Computed values

Q: What does r2SCAN+rVV10 give for a t-Hf₀.₅Zr₀.₅O₂ (101) slab in vacuum (P42/nmc, 2 cation layers) (Miller indices referred to a 3.6 × 3.6 × 5.2 Å cell, alternating Hf and Zr planes, 4 H₂O adsorbed per 45 Å² cell on each surface) (remark: not checked against measurements)?
A: The energy measured from the monoclinic (P21/c) bulk and a reservoir of free H₂O at 0 K is -134.6 meV per cation and the parent-crystal ΔE vs. bulk monoclinic (P21/c) is 94.9 meV per cation.

Task: estimate the ωB97M-V//ωB97X-D3(BJ) result for the gas-phase dissociative ionization e⁻ + SnCl2(OH)2 → SnCl(OH)2⁺ + Cl + 2 e⁻ (remark: not checked against measurements).
Answer: 0 K thermochemical threshold energy 11.95 eV